Q: What does DFT-HSE06 give for BeZnGe$_2$P$_2$As$_2$ (P1, triclinic)?
A: The enthalpy of formation is -0.27 eV per atom.

Task: estimate the rev-vdW-DF2 result for TiRhAu (C2/c, monoclinic) (remark: doubtful: it includes the strain energy of another functional's geometry).
Answer: enthalpy of formation -0.55 eV per atom

Q: What does DFT-PBEsol give for Na4IrO4 (C2/m)?
A: The enthalpy of formation is -1.23 eV per atom.

Task: estimate the DFT-HSE06 result for AlAu$_2$Cu$_9$ (P-3m1, trigonal).
Answer: enthalpy of formation -0.09 eV per atom

Q: What does DFT-HSE06 give for LiBGeO$_4$ (I-4, tetragonal)?
A: The enthalpy of formation is -2.23 eV per atom.

Q: What does DFT-HSE06 give for Mg$_4$GaSn (P4/mmm, tetragonal)?
A: The enthalpy of formation is -0.15 eV per atom.

Task: estimate the DFT-HSE06 result for InB$_2$AlN$_4$ (I-4, tetragonal).
Answer: enthalpy of formation -0.65 eV per atom

Task: estimate the RPA@r2SCAN result for AuGeAs (R3m, rhombohedral).
Answer: enthalpy of formation 0.02 eV per atom

Task: estimate the DFT (LDA) result for pilsenite (Bi$_4$Te$_3$).
Answer: enthalpy of formation -0.16 eV per atom

Task: estimate the DFT (LDA) result for CdZn3Te4 (Pmm2).
Answer: enthalpy of formation -0.40 eV per atom

Task: estimate the DFT (LDA) result for Zr$_3$Pd$_4$Sb$_4$ (I-42m, tetragonal) (remark: doubtful: it includes the strain energy of another functional's geometry).
Answer: enthalpy of formation -0.76 eV per atom

Task: estimate the SOGGA result for Sc$_4$RuCo (I422, tetragonal).
Answer: enthalpy of formation -0.30 eV per atom

Q: What does DFT-HSE06 give for BaCa$_2$Ag (P4/mmm, tetragonal)?
A: The enthalpy of formation is -0.10 eV per atom.

Q: What does DFT-r2SCAN give for Ta$_2$Ti$_3$Mn (R-3m, rhombohedral)?
A: The enthalpy of formation is 0.00 eV per atom.

Task: estimate the DFT-r2SCAN result for RbKAuBi (Ama2, orthorhombic).
Answer: enthalpy of formation -0.52 eV per atom

Task: estimate the DFT-HSE06 result for HfW$_2$NbSi$_4$ (Pm, monoclinic) (remark: doubtful: it includes the strain energy of another functional's geometry).
Answer: enthalpy of formation -0.38 eV per atom

Task: estimate the MS-PBEl result for NiCd$_3$O$_4$ (Pmmm, orthorhombic) (remark: doubtful: it includes the strain energy of another functional's geometry).
Answer: enthalpy of formation -0.84 eV per atom

Task: estimate the WC result for In2Al3As5 (I-4m2) (remark: doubtful: it includes the strain energy of another functional's geometry).
Answer: enthalpy of formation -0.36 eV per atom

Task: estimate the TM result for hR24-WB3 (R-3m).
Answer: enthalpy of formation -0.31 eV per atom

Task: estimate the DFT-PBEsol result for LaYCo$_2$Ge$_2$Si$_4$ (Amm2, orthorhombic).
Answer: enthalpy of formation -0.72 eV per atom

Q: What does MACE-MPA-0 (machine-learned potential) give for Rb$_3$NbO$_4$ (I4/mmm, tetragonal)?
A: The enthalpy of formation is -1.66 eV per atom.

Q: What does vdW-DF-C09 give for Na2SiP2 (Ibam) (remark: doubtful: it includes the strain energy of another functional's geometry)?
A: The enthalpy of formation is -0.41 eV per atom.

Task: estimate the DFT (LDA) result for Zr$_3$In$_2$Si (P4/mmm, tetragonal).
Answer: enthalpy of formation -0.49 eV per atom

Q: What does r2SCAN-L give for ScTaTi$_2$P$_2$ (I4mm, tetragonal)?
A: The enthalpy of formation is -0.99 eV per atom.

Q: What does PBEsol+D3(BJ) give for CsNa$_2$BiBr$_6$ (R3, rhombohedral) (remark: doubtful: it includes the strain energy of another functional's geometry)?
A: The enthalpy of formation is -1.52 eV per atom.

Q: What does MACE-MPA-0 (machine-learned potential) give for silica (Ibam, orthorhombic)?
A: The enthalpy of formation is -2.97 eV per atom.
In experiments on SiO2 (phase not stated), the formation enthalpy is -217.7 kcal/mol (298 K, crystalline).

Task: estimate the DFT-r2SCAN result for YHfZn$_4$ (P4/mmm, tetragonal).
Answer: enthalpy of formation -0.18 eV per atom

Task: estimate the AM05 result for HfZr2Co3Zn3In3 (Imm2) (remark: doubtful: it includes the strain energy of another functional's geometry).
Answer: enthalpy of formation -0.23 eV per atom

Task: estimate the DFT-PBEsol result for TaNiAl$_2$ (P4/mmm, tetragonal).
Answer: enthalpy of formation -0.46 eV per atom

Task: estimate the MACE-MPA-0 (machine-learned potential) result for Hf$_2$MoPd (P4/mmm, tetragonal).
Answer: enthalpy of formation -0.47 eV per atom

Q: What does DFT-PBEsol give for Ta$_2$Ru$_3$In (P4/mmm, tetragonal)?
A: The enthalpy of formation is -0.32 eV per atom.

Task: estimate the DFT-r2SCAN result for Ta$_2$W$_3$Ti$_4$ (P-3m1, trigonal).
Answer: enthalpy of formation 0.08 eV per atom